With DD-PBE0 on HSE06 geometries, we obtain for a complex of a H interstitial and a H interstitial in monoclinic O₂Zr (charge -1, spin 1/2, about C1 symmetry, nucleus: Zr with 7 O at 2.08 to 2.26 Å, 3.24 Å from the atom with the most spin) (remark: hardly checked against measurements for such a metal; this charge is never the stable one; the orbital term is left out, and may be large; the isotropic part lacks core polarization) a ⁹¹Zr dipolar hyperfine term T (A∥ = a_iso + 2T) of -5.29 MHz.